Relaxed structures from a DFT study of Rh at the Σ13 (431)[-111] symmetric tilt grain boundary in bcc Mo

They can include metastable forms and reference structures, such as a clean host or a free molecule. Learned potentials proposed many of the starting structures, and made any amorphous part.

A periodic cell (Mo159Rh), relaxed in r2SCAN with the first 24 atoms held:
160
Lattice="10.9146 0 0 -4.5478 9.2756 0 0 0 25.2111" pbc="T T T"
Mo 1.447 1.663 0.618
Mo 4.175 1.663 0.618
Mo 6.904 1.663 0.618
Mo 9.633 1.663 0.618
Mo -2.049 4.208 0.898
Mo 0.68 4.208 0.898
Mo 3.409 4.208 0.898
Mo 6.138 4.208 0.898
Mo -2.865 6.838 1.715
Mo -0.137 6.838 1.715
Mo 2.592 6.838 1.715
Mo 5.321 6.838 1.715
Mo -0.591 2.2 23.496
Mo 2.138 2.2 23.496
Mo 4.866 2.2 23.496
Mo 7.595 2.2 23.496
Mo -4.323 8.845 24.313
Mo -1.594 8.845 24.313
Mo 1.135 8.845 24.313
Mo 3.864 8.845 24.313
Mo -0.827 6.301 24.593
Mo 1.902 6.301 24.593
Mo 4.63 6.301 24.593
Mo 7.359 6.301 24.593
Mo -3.895 9.245 2.333
Mo -1.166 9.244 2.332
Mo 1.561 9.244 2.333
Mo 4.29 9.245 2.333
Mo -0.268 2.519 2.944
Mo 2.46 2.519 2.945
Mo 5.188 2.52 2.946
Mo 7.917 2.519 2.944
Mo -1.126 4.977 3.458
Mo 1.603 4.977 3.459
Mo 4.33 4.977 3.459
Mo 7.059 4.977 3.458
Mo -2.057 7.479 4.164
Mo 0.67 7.48 4.164
Mo 3.399 7.481 4.162
Mo 6.129 7.479 4.161
Mo 1.577 0.709 4.776
Mo 4.302 0.71 4.78
Mo 7.028 0.71 4.78
Mo 9.762 0.711 4.777
Mo 0.655 3.214 5.382
Mo 3.38 3.212 5.384
Mo 6.107 3.212 5.382
Mo 8.837 3.213 5.379
Mo -0.228 5.698 5.975
Mo 2.5 5.699 5.977
Mo 5.228 5.699 5.975
Mo 7.958 5.698 5.974
Mo -3.888 8.209 6.641
Mo -1.164 8.211 6.642
Mo 1.562 8.211 6.64
Mo 4.293 8.209 6.638
Mo -0.227 1.418 7.22
Mo 2.499 1.425 7.245
Mo 5.219 1.427 7.249
Mo 7.957 1.422 7.232
Mo -1.148 3.921 7.838
Mo 4.305 3.926 7.845
Mo 7.033 3.926 7.839
Mo 1.583 3.927 7.851
Mo 3.396 6.435 8.448
Mo 6.124 6.427 8.45
Mo -2.054 6.422 8.457
Mo 0.667 6.425 8.45
Mo 2.463 8.933 9.15
Mo 5.196 8.93 9.144
Mo -2.993 8.935 9.156
Mo -0.265 8.934 9.164
Mo 0.672 2.106 9.674
Mo 3.393 2.125 9.712
Mo 6.149 2.118 9.671
Mo 8.88 2.111 9.659
Mo -0.201 4.64 10.302
Mo 2.509 4.68 10.289
Mo 5.213 4.666 10.296
Mo 7.964 4.659 10.279
Mo -1.238 7.053 10.888
Mo 1.491 7.057 10.893
Mo 4.225 7.09 10.893
Mo 6.939 7.071 10.89
Mo 2.484 0.38 11.721
Mo 5.194 0.416 11.705
Mo 7.933 0.418 11.69
Mo 10.684 0.438 11.704
Mo -1.06 2.961 11.98
Rh 1.726 2.951 11.986
Mo 4.484 2.969 12.005
Mo 7.176 2.958 11.995
Mo -3.255 7.615 13.216
Mo -0.535 7.592 13.217
Mo 2.19 7.62 13.218
Mo 4.927 7.63 13.218
Mo 3.01 5.12 13.377
Mo 0.253 5.033 13.464
Mo 5.703 5.086 13.501
Mo 8.417 5.063 13.503
Mo 1.04 2.436 14.317
Mo 3.751 2.437 14.314
Mo 6.487 2.439 14.323
Mo 9.248 2.437 14.323
Mo 2.064 0.039 14.932
Mo 4.794 0.027 14.929
Mo 7.529 0.035 14.936
Mo 10.262 0.031 14.94
Mo -1.553 6.747 15.536
Mo 1.18 6.735 15.525
Mo 3.895 6.753 15.542
Mo 6.624 6.758 15.546
Mo 2.021 4.283 16.04
Mo 4.742 4.298 16.041
Mo -0.703 4.292 16.054
Mo 7.484 4.296 16.057
Mo 0.224 1.786 16.776
Mo 2.953 1.793 16.76
Mo 5.677 1.794 16.758
Mo 8.41 1.791 16.763
Mo -3.403 8.561 17.379
Mo -0.675 8.561 17.369
Mo 2.05 8.564 17.373
Mo 4.779 8.564 17.38
Mo -2.485 6.06 17.977
Mo 0.247 6.058 17.971
Mo 2.97 6.058 17.973
Mo 5.7 6.061 17.975
Mo -1.607 3.575 18.57
Mo 1.124 3.573 18.567
Mo 3.851 3.573 18.566
Mo 6.577 3.573 18.565
Mo 2.059 1.06 19.243
Mo 4.785 1.059 19.241
Mo 7.512 1.06 19.24
Mo 10.243 1.062 19.237
Mo -1.609 7.847 19.83
Mo 1.117 7.849 19.828
Mo 3.846 7.848 19.829
Mo 6.574 7.848 19.831
Mo -0.689 5.345 20.431
Mo 2.039 5.345 20.431
Mo 4.767 5.346 20.432
Mo 7.496 5.346 20.433
Mo 2.954 2.844 21.047
Mo 5.682 2.843 21.049
Mo 8.411 2.843 21.048
Mo 0.225 2.843 21.051
Mo 1.155 0.339 21.752
Mo 3.884 0.338 21.754
Mo 6.612 0.338 21.753
Mo 9.34 0.339 21.755
Mo -2.536 7.155 22.265
Mo 0.192 7.155 22.265
Mo 2.92 7.156 22.265
Mo 5.649 7.156 22.266
Mo -1.618 4.607 22.879
Mo 1.112 4.606 22.879
Mo 3.841 4.606 22.879
Mo 6.569 4.606 22.879

A periodic cell (Mo159Rh), relaxed in r2SCAN with the first 24 atoms held:
160
Lattice="10.9146 0 0 -4.5478 9.2756 0 0 0 25.2111" pbc="T T T"
Mo 1.447 1.663 0.618
Mo 4.175 1.663 0.618
Mo 6.904 1.663 0.618
Mo 9.633 1.663 0.618
Mo -2.049 4.208 0.898
Mo 0.68 4.208 0.898
Mo 3.409 4.208 0.898
Mo 6.138 4.208 0.898
Mo -2.865 6.838 1.715
Mo -0.137 6.838 1.715
Mo 2.592 6.838 1.715
Mo 5.321 6.838 1.715
Mo -0.591 2.2 23.496
Mo 2.138 2.2 23.496
Mo 4.866 2.2 23.496
Mo 7.595 2.2 23.496
Mo -4.323 8.845 24.313
Mo -1.594 8.845 24.313
Mo 1.135 8.845 24.313
Mo 3.864 8.845 24.313
Mo -0.827 6.301 24.593
Mo 1.902 6.301 24.593
Mo 4.63 6.301 24.593
Mo 7.359 6.301 24.593
Mo -3.892 9.247 2.333
Mo -1.162 9.246 2.333
Mo 1.566 9.247 2.333
Mo 4.293 9.247 2.332
Mo -0.261 2.521 2.945
Mo 2.468 2.523 2.946
Mo 5.196 2.523 2.946
Mo 7.923 2.524 2.944
Mo -1.118 4.981 3.458
Mo 1.611 4.982 3.461
Mo 4.34 4.982 3.457
Mo 7.065 4.982 3.46
Mo -2.05 7.489 4.162
Mo 0.679 7.489 4.163
Mo 3.408 7.488 4.163
Mo 6.133 7.489 4.164
Mo 1.587 0.72 4.779
Mo 4.318 0.718 4.783
Mo 7.044 0.718 4.784
Mo 9.774 0.721 4.781
Mo 0.671 3.22 5.384
Mo 3.398 3.219 5.388
Mo 6.121 3.224 5.383
Mo 8.854 3.224 5.378
Mo -0.214 5.709 5.964
Mo 2.522 5.708 5.968
Mo 5.237 5.713 5.981
Mo 7.971 5.713 5.969
Mo -3.877 8.23 6.642
Mo -1.151 8.232 6.641
Mo 1.583 8.227 6.647
Mo 4.305 8.227 6.652
Mo -0.206 1.444 7.238
Mo 7.981 1.443 7.237
Mo 2.534 1.434 7.252
Mo 5.257 1.427 7.254
Mo -1.125 3.942 7.838
Mo 4.332 3.94 7.849
Mo 7.064 3.939 7.832
Mo 1.611 3.945 7.855
Mo 0.665 6.432 8.376
Mo -2.044 6.454 8.444
Mo 6.142 6.45 8.442
Mo 3.394 6.46 8.457
Mo -0.223 8.924 9.192
Mo -2.977 8.961 9.152
Mo 2.495 8.968 9.21
Mo 5.214 8.967 9.159
Mo 3.469 2.106 9.692
Mo 6.192 2.121 9.681
Mo 8.925 2.149 9.678
Mo 0.735 2.153 9.68
Mo -0.168 4.748 10.287
Mo 2.555 4.718 10.302
Mo 5.264 4.691 10.261
Mo 7.999 4.694 10.259
Rh 1.395 7.104 10.83
Mo -1.32 7.114 10.88
Mo 4.251 7.098 10.87
Mo 6.937 7.105 10.89
Mo -0.199 0.464 11.737
Mo 2.528 0.448 11.751
Mo 8.001 0.493 11.777
Mo 5.279 0.507 11.903
Mo -0.973 3.021 11.985
Mo 1.754 3.016 11.985
Mo 4.473 3.004 11.99
Mo 7.207 3.022 11.986
Mo -0.566 7.546 13.212
Mo 2.156 7.497 13.159
Mo -3.295 7.585 13.225
Mo 4.866 7.575 13.209
Mo 5.661 5.041 13.538
Mo 8.373 5.035 13.534
Mo 0.181 5 13.56
Mo 2.936 5.012 13.567
Mo 1.032 2.396 14.311
Mo 3.761 2.405 14.313
Mo 6.484 2.406 14.302
Mo 9.208 2.399 14.302
Mo 2.047 0 14.925
Mo 10.217 0.002 14.914
Mo 0.217 9.264 14.899
Mo 2.927 9.253 14.877
Mo -1.585 6.734 15.545
Mo 1.154 6.734 15.531
Mo 3.87 6.736 15.546
Mo 6.595 6.736 15.551
Mo -0.721 4.265 16.064
Mo 2.011 4.266 16.076
Mo 4.743 4.268 16.07
Mo 7.466 4.269 16.064
Mo 8.387 1.764 16.749
Mo 0.204 1.765 16.753
Mo 2.938 1.763 16.759
Mo 5.666 1.761 16.751
Mo -3.429 8.545 17.374
Mo -0.696 8.54 17.373
Mo 2.028 8.543 17.364
Mo 4.752 8.549 17.367
Mo -2.503 6.038 17.98
Mo 0.224 6.04 17.979
Mo 2.953 6.042 17.979
Mo 5.683 6.042 17.981
Mo -1.621 3.551 18.57
Mo 1.108 3.554 18.572
Mo 3.839 3.553 18.573
Mo 6.566 3.552 18.572
Mo 2.043 1.045 19.238
Mo 4.773 1.044 19.238
Mo 7.5 1.045 19.236
Mo 10.228 1.045 19.238
Mo -1.624 7.837 19.83
Mo 1.106 7.837 19.829
Mo 3.833 7.838 19.829
Mo 6.561 7.837 19.83
Mo -0.699 5.335 20.435
Mo 2.029 5.335 20.434
Mo 4.757 5.334 20.434
Mo 7.486 5.335 20.434
Mo 0.218 2.833 21.049
Mo 2.947 2.832 21.049
Mo 5.676 2.833 21.049
Mo 8.404 2.833 21.048
Mo 1.148 0.331 21.755
Mo 3.877 0.331 21.754
Mo 6.605 0.332 21.754
Mo 9.333 0.331 21.753
Mo -2.543 7.15 22.265
Mo 0.186 7.15 22.265
Mo 2.914 7.149 22.265
Mo 5.643 7.15 22.266
Mo -1.621 4.603 22.88
Mo 1.109 4.603 22.881
Mo 3.838 4.603 22.88
Mo 6.566 4.603 22.88

A periodic cell (Mo159Rh), relaxed in r2SCAN with the first 24 atoms held:
160
Lattice="10.9146 0 0 -4.5478 9.2756 0 0 0 25.2111" pbc="T T T"
Mo 1.447 1.663 0.618
Mo 4.175 1.663 0.618
Mo 6.904 1.663 0.618
Mo 9.633 1.663 0.618
Mo -2.049 4.208 0.898
Mo 0.68 4.208 0.898
Mo 3.409 4.208 0.898
Mo 6.138 4.208 0.898
Mo -2.865 6.838 1.715
Mo -0.137 6.838 1.715
Mo 2.592 6.838 1.715
Mo 5.321 6.838 1.715
Mo -0.591 2.2 23.496
Mo 2.138 2.2 23.496
Mo 4.866 2.2 23.496
Mo 7.595 2.2 23.496
Mo -4.323 8.845 24.313
Mo -1.594 8.845 24.313
Mo 1.135 8.845 24.313
Mo 3.864 8.845 24.313
Mo -0.827 6.301 24.593
Mo 1.902 6.301 24.593
Mo 4.63 6.301 24.593
Mo 7.359 6.301 24.593
Mo -3.89 9.244 2.331
Mo -1.163 9.245 2.332
Mo 1.567 9.245 2.333
Mo 4.295 9.247 2.332
Mo -0.261 2.52 2.943
Mo 2.468 2.521 2.944
Mo 5.196 2.521 2.945
Mo 7.922 2.522 2.945
Mo -1.117 4.979 3.455
Mo 1.612 4.981 3.462
Mo 4.34 4.979 3.457
Mo 7.069 4.98 3.457
Mo -2.046 7.484 4.163
Mo 0.679 7.484 4.162
Mo 3.409 7.484 4.162
Mo 6.138 7.484 4.16
Mo 1.592 0.713 4.782
Mo 4.316 0.714 4.778
Mo 7.044 0.714 4.779
Mo 9.774 0.714 4.776
Mo 0.667 3.216 5.373
Mo 3.396 3.218 5.386
Mo 6.116 3.218 5.389
Mo 8.856 3.217 5.377
Mo -0.21 5.705 5.978
Mo 2.518 5.706 5.971
Mo 5.247 5.703 5.97
Mo 7.975 5.705 5.97
Mo -3.873 8.218 6.639
Mo -1.138 8.213 6.65
Mo 1.579 8.22 6.641
Mo 4.314 8.223 6.634
Mo -0.207 1.428 7.236
Mo 2.524 1.431 7.237
Mo 5.249 1.429 7.244
Mo 7.979 1.426 7.236
Mo -1.125 3.931 7.833
Mo 1.592 3.927 7.836
Mo 7.067 3.926 7.825
Mo 4.307 3.942 7.864
Mo -2.041 6.439 8.448
Mo 6.143 6.437 8.443
Mo 3.436 6.477 8.411
Mo 0.714 6.419 8.461
Mo -2.98 8.942 9.155
Mo -0.244 8.93 9.165
Mo 2.482 8.925 9.176
Mo 5.219 8.941 9.164
Mo 0.731 2.136 9.662
Mo 3.455 2.094 9.678
Mo 6.177 2.119 9.672
Mo 8.905 2.116 9.668
Mo 5.333 4.664 10.242
Mo -0.23 4.677 10.274
Rh 2.614 4.715 10.271
Mo 7.995 4.674 10.276
Mo 4.191 7.006 10.883
Mo -1.245 7.094 10.89
Mo 1.444 7.051 10.912
Mo 6.947 7.08 10.89
Mo 7.95 0.419 11.719
Mo 10.683 0.431 11.723
Mo 5.233 0.468 11.749
Mo 2.492 0.473 11.757
Mo -0.989 2.978 11.988
Mo 1.705 3 11.977
Mo 4.431 3.025 11.963
Mo 7.192 2.983 11.985
Mo -3.298 7.595 13.224
Mo -0.575 7.595 13.226
Mo 2.148 7.587 13.209
Mo 4.887 7.589 13.207
Mo 0.188 5.045 13.532
Mo 2.923 5.046 13.515
Mo 8.378 5.046 13.515
Mo 5.66 5.059 13.509
Mo 1.031 2.413 14.291
Mo 3.751 2.418 14.295
Mo 6.467 2.42 14.301
Mo 9.205 2.417 14.316
Mo 2.041 0.014 14.935
Mo 4.769 0.014 14.928
Mo 7.496 0.012 14.923
Mo 10.224 0.014 14.927
Mo 1.142 6.74 15.549
Mo 3.87 6.738 15.538
Mo 6.599 6.743 15.546
Mo -1.586 6.744 15.554
Mo -0.723 4.276 16.061
Mo 2.006 4.28 16.063
Mo 4.731 4.279 16.055
Mo 7.46 4.281 16.058
Mo 0.202 1.777 16.765
Mo 2.931 1.778 16.755
Mo 5.662 1.778 16.759
Mo 8.387 1.778 16.758
Mo -3.429 8.553 17.38
Mo -0.698 8.552 17.379
Mo 2.031 8.552 17.374
Mo 4.756 8.553 17.377
Mo -2.504 6.049 17.98
Mo 0.226 6.049 17.982
Mo 2.953 6.048 17.98
Mo 5.679 6.05 17.978
Mo -1.624 3.562 18.572
Mo 1.108 3.561 18.57
Mo 3.836 3.562 18.571
Mo 6.564 3.562 18.57
Mo 2.043 1.051 19.241
Mo 4.771 1.052 19.239
Mo 7.499 1.052 19.241
Mo 10.227 1.052 19.238
Mo -1.624 7.842 19.834
Mo 1.105 7.842 19.832
Mo 3.833 7.842 19.832
Mo 6.561 7.841 19.832
Mo -0.701 5.338 20.434
Mo 2.028 5.338 20.434
Mo 4.756 5.338 20.433
Mo 7.485 5.339 20.434
Mo 0.216 2.836 21.049
Mo 2.945 2.837 21.049
Mo 5.674 2.837 21.049
Mo 8.403 2.836 21.049
Mo 1.146 0.334 21.755
Mo 3.876 0.334 21.756
Mo 6.604 0.334 21.755
Mo 9.332 0.333 21.756
Mo -2.544 7.152 22.267
Mo 0.186 7.151 22.266
Mo 2.914 7.151 22.266
Mo 5.643 7.151 22.266
Mo -1.621 4.604 22.881
Mo 1.107 4.604 22.88
Mo 3.836 4.604 22.88
Mo 6.565 4.604 22.88

A periodic cell (Mo159Rh), relaxed in r2SCAN with the first 24 atoms held:
160
Lattice="10.9146 0 0 -4.5478 9.2756 0 0 0 25.2111" pbc="T T T"
Mo 1.447 1.663 0.618
Mo 4.175 1.663 0.618
Mo 6.904 1.663 0.618
Mo 9.633 1.663 0.618
Mo -2.049 4.208 0.898
Mo 0.68 4.208 0.898
Mo 3.409 4.208 0.898
Mo 6.138 4.208 0.898
Mo -2.865 6.838 1.715
Mo -0.137 6.838 1.715
Mo 2.592 6.838 1.715
Mo 5.321 6.838 1.715
Mo -0.591 2.2 23.496
Mo 2.138 2.2 23.496
Mo 4.866 2.2 23.496
Mo 7.595 2.2 23.496
Mo -4.323 8.845 24.313
Mo -1.594 8.845 24.313
Mo 1.135 8.845 24.313
Mo 3.864 8.845 24.313
Mo -0.827 6.301 24.593
Mo 1.902 6.301 24.593
Mo 4.63 6.301 24.593
Mo 7.359 6.301 24.593
Mo -3.893 9.238 2.329
Mo -1.165 9.239 2.332
Mo 1.564 9.239 2.33
Mo 4.293 9.24 2.332
Mo -0.267 2.51 2.944
Mo 2.461 2.51 2.944
Mo 5.19 2.51 2.945
Mo 7.919 2.51 2.944
Mo -1.125 4.967 3.456
Mo 1.604 4.968 3.456
Mo 4.332 4.968 3.457
Mo 7.061 4.967 3.455
Mo -2.056 7.468 4.162
Mo 0.673 7.468 4.162
Mo 3.399 7.469 4.163
Mo 6.131 7.466 4.161
Mo 1.579 0.694 4.779
Mo 4.307 0.694 4.776
Mo 7.035 0.694 4.778
Mo 9.765 0.693 4.775
Mo 0.657 3.195 5.378
Mo 3.382 3.195 5.379
Mo 6.112 3.196 5.378
Mo 8.842 3.194 5.38
Mo -0.225 5.679 5.97
Mo 2.502 5.68 5.973
Mo 5.231 5.679 5.97
Mo 7.962 5.679 5.974
Mo -3.892 8.185 6.638
Mo -1.156 8.187 6.645
Mo 1.561 8.189 6.648
Mo 4.298 8.186 6.639
Mo -0.219 1.393 7.237
Mo 2.506 1.395 7.236
Mo 5.232 1.4 7.235
Mo 7.965 1.396 7.231
Mo -1.14 3.893 7.837
Mo 1.582 3.899 7.835
Mo 4.311 3.908 7.833
Mo 7.035 3.898 7.835
Mo -2.055 6.395 8.45
Mo 0.672 6.398 8.455
Mo 3.399 6.398 8.452
Mo 6.123 6.396 8.45
Mo -2.989 8.883 9.134
Mo 2.473 8.9 9.14
Mo -0.278 8.904 9.183
Mo 5.2 8.904 9.161
Mo 3.434 2.103 9.648
Mo 0.717 2.064 9.684
Mo 6.158 2.084 9.663
Mo 8.884 2.089 9.662
Mo -0.204 4.614 10.29
Mo 2.499 4.626 10.309
Mo 5.231 4.631 10.303
Mo 7.964 4.625 10.276
Mo -1.24 6.974 10.897
Mo 1.478 7.048 10.898
Mo 4.205 7.037 10.896
Mo 6.945 7.03 10.889
Rh 2.503 0.329 11.652
Mo 5.282 0.41 11.665
Mo 7.942 0.406 11.703
Mo 10.612 0.373 11.694
Mo -0.996 2.925 11.996
Mo 1.735 2.92 12.008
Mo 4.442 2.906 11.997
Mo 7.179 2.957 11.998
Mo -3.289 7.629 13.202
Mo 2.183 7.628 13.225
Mo 4.91 7.609 13.225
Mo -0.557 7.714 13.193
Mo -2.497 5.111 13.473
Mo 0.214 5.115 13.454
Mo 2.933 5.068 13.459
Mo 5.676 5.076 13.487
Mo 1.033 2.493 14.345
Mo 6.502 2.46 14.335
Mo 9.216 2.468 14.333
Mo 3.771 2.476 14.352
Mo 7.53 0.048 14.939
Mo 2.063 0.065 14.905
Mo 10.25 0.061 14.929
Mo 4.807 0.062 14.95
Mo -1.562 6.788 15.52
Mo 1.156 6.779 15.524
Mo 3.9 6.775 15.545
Mo 6.63 6.781 15.537
Mo -0.713 4.331 16.054
Mo 2.015 4.33 16.057
Mo 4.75 4.324 16.056
Mo 7.482 4.327 16.058
Mo 0.223 1.816 16.766
Mo 2.951 1.815 16.768
Mo 5.687 1.815 16.775
Mo 8.412 1.815 16.771
Mo -3.407 8.588 17.369
Mo -0.683 8.586 17.371
Mo 2.05 8.584 17.379
Mo 4.781 8.585 17.376
Mo -2.486 6.084 17.977
Mo 0.237 6.084 17.974
Mo 2.968 6.084 17.973
Mo 5.701 6.083 17.979
Mo -1.606 3.595 18.571
Mo 1.12 3.596 18.57
Mo 3.849 3.594 18.571
Mo 6.58 3.596 18.573
Mo 2.055 1.078 19.241
Mo 4.784 1.078 19.243
Mo 7.515 1.077 19.244
Mo 10.243 1.077 19.243
Mo -1.614 7.865 19.83
Mo 1.115 7.864 19.83
Mo 3.845 7.864 19.831
Mo 6.575 7.865 19.831
Mo -0.691 5.361 20.434
Mo 2.037 5.36 20.433
Mo 4.767 5.361 20.433
Mo 7.496 5.361 20.434
Mo 2.952 2.854 21.05
Mo 0.224 2.854 21.051
Mo 5.681 2.855 21.05
Mo 8.41 2.855 21.051
Mo 1.154 0.347 21.754
Mo 3.883 0.347 21.754
Mo 6.612 0.347 21.754
Mo 9.341 0.346 21.754
Mo -2.537 7.163 22.266
Mo 0.191 7.163 22.267
Mo 2.919 7.163 22.267
Mo 5.648 7.163 22.266
Mo -1.619 4.611 22.88
Mo 1.111 4.61 22.879
Mo 3.839 4.611 22.88
Mo 6.568 4.61 22.881

A periodic cell (Mo159Rh), relaxed in r2SCAN with the first 24 atoms held:
160
Lattice="10.9146 0 0 -4.5478 9.2756 0 0 0 25.2111" pbc="T T T"
Mo 1.447 1.663 0.618
Mo 4.175 1.663 0.618
Mo 6.904 1.663 0.618
Mo 9.633 1.663 0.618
Mo -2.049 4.208 0.898
Mo 0.68 4.208 0.898
Mo 3.409 4.208 0.898
Mo 6.138 4.208 0.898
Mo -2.865 6.838 1.715
Mo -0.137 6.838 1.715
Mo 2.592 6.838 1.715
Mo 5.321 6.838 1.715
Mo -0.591 2.2 23.496
Mo 2.138 2.2 23.496
Mo 4.866 2.2 23.496
Mo 7.595 2.2 23.496
Mo -4.323 8.845 24.313
Mo -1.594 8.845 24.313
Mo 1.135 8.845 24.313
Mo 3.864 8.845 24.313
Mo -0.827 6.301 24.593
Mo 1.902 6.301 24.593
Mo 4.63 6.301 24.593
Mo 7.359 6.301 24.593
Mo -3.892 9.244 2.333
Mo -1.162 9.245 2.331
Mo 1.567 9.244 2.334
Mo 4.295 9.245 2.331
Mo -0.262 2.521 2.943
Mo 2.467 2.52 2.944
Mo 5.196 2.519 2.945
Mo 7.924 2.518 2.946
Mo -1.119 4.979 3.457
Mo 1.611 4.98 3.461
Mo 4.339 4.979 3.455
Mo 7.067 4.979 3.458
Mo -2.049 7.483 4.163
Mo 0.677 7.482 4.157
Mo 3.409 7.483 4.163
Mo 6.128 7.486 4.17
Mo 1.587 0.714 4.775
Mo 4.317 0.708 4.779
Mo 7.044 0.711 4.78
Mo 9.771 0.714 4.78
Mo 0.664 3.215 5.379
Mo 3.4 3.209 5.384
Mo 6.12 3.216 5.379
Mo 8.852 3.221 5.375
Mo -0.215 5.706 5.975
Mo 2.514 5.702 5.969
Mo 5.241 5.703 5.97
Mo 7.971 5.702 5.97
Mo -3.876 8.216 6.637
Mo -1.147 8.217 6.641
Mo 1.582 8.211 6.634
Mo 4.291 8.222 6.663
Mo -0.212 1.426 7.234
Mo 2.518 1.427 7.232
Mo 7.977 1.433 7.223
Mo 5.269 1.408 7.253
Mo -1.131 3.931 7.834
Mo 1.594 3.929 7.829
Mo 4.33 3.919 7.834
Mo 7.049 3.93 7.841
Mo -2.052 6.434 8.445
Mo 3.417 6.412 8.434
Mo 6.134 6.438 8.443
Mo 0.704 6.462 8.45
Mo 5.238 8.941 9.145
Mo -2.973 8.942 9.151
Mo -0.271 8.933 9.153
Rh 2.509 8.929 9.288
Mo 0.719 2.123 9.666
Mo 3.452 2.121 9.663
Mo 6.167 2.134 9.668
Mo 8.876 2.079 9.666
Mo -0.212 4.663 10.259
Mo 2.525 4.678 10.277
Mo 5.237 4.698 10.286
Mo 7.973 4.673 10.27
Mo 4.188 7.131 10.847
Mo 1.44 7.047 10.911
Mo -1.246 7.072 10.889
Mo 6.946 7.085 10.885
Mo 2.509 0.426 11.715
Mo 5.266 0.405 11.652
Mo 10.694 0.44 11.721
Mo 8.042 0.503 11.868
Mo -0.992 2.993 11.982
Mo 1.734 2.973 11.985
Mo 4.457 2.97 11.982
Mo 7.18 2.978 11.976
Mo -3.29 7.594 13.219
Mo -0.558 7.596 13.217
Mo 2.159 7.576 13.211
Mo 4.889 7.567 13.204
Mo 0.207 5.05 13.514
Mo 2.931 5.049 13.503
Mo 5.665 5.043 13.512
Mo 8.399 5.057 13.513
Mo 1.026 2.423 14.313
Mo 3.76 2.421 14.318
Mo 6.491 2.424 14.311
Mo 9.216 2.428 14.311
Mo 2.047 0.018 14.926
Mo 4.782 0.018 14.926
Mo 7.505 0.016 14.925
Mo 10.228 0.011 14.909
Mo -1.578 6.745 15.547
Mo 1.152 6.743 15.547
Mo 3.88 6.743 15.543
Mo 6.609 6.746 15.546
Mo -0.717 4.285 16.064
Mo 2.01 4.283 16.059
Mo 4.739 4.284 16.058
Mo 7.47 4.284 16.058
Mo 0.209 1.78 16.756
Mo 2.94 1.781 16.76
Mo 5.671 1.781 16.762
Mo 8.398 1.777 16.756
Mo -3.423 8.557 17.372
Mo -0.692 8.557 17.374
Mo 2.036 8.554 17.377
Mo 4.766 8.556 17.372
Mo -2.498 6.054 17.98
Mo 0.231 6.051 17.98
Mo 2.96 6.052 17.979
Mo 5.688 6.052 17.978
Mo -1.616 3.565 18.571
Mo 1.113 3.564 18.571
Mo 3.841 3.565 18.571
Mo 6.57 3.565 18.569
Mo 2.047 1.054 19.239
Mo 4.775 1.055 19.24
Mo 7.505 1.053 19.24
Mo 10.232 1.054 19.239
Mo -1.621 7.844 19.831
Mo 1.109 7.844 19.831
Mo 3.838 7.843 19.831
Mo 6.565 7.844 19.831
Mo -0.697 5.341 20.434
Mo 2.032 5.341 20.434
Mo 4.76 5.341 20.433
Mo 7.489 5.341 20.434
Mo 0.219 2.838 21.049
Mo 2.947 2.838 21.05
Mo 5.677 2.838 21.049
Mo 8.405 2.839 21.049
Mo 1.15 0.335 21.755
Mo 3.878 0.335 21.755
Mo 6.607 0.336 21.754
Mo 9.336 0.335 21.755
Mo -2.541 7.153 22.266
Mo 0.188 7.153 22.266
Mo 2.916 7.153 22.266
Mo 5.644 7.153 22.266
Mo -1.619 4.605 22.881
Mo 1.109 4.605 22.88
Mo 3.838 4.605 22.88
Mo 6.566 4.605 22.88
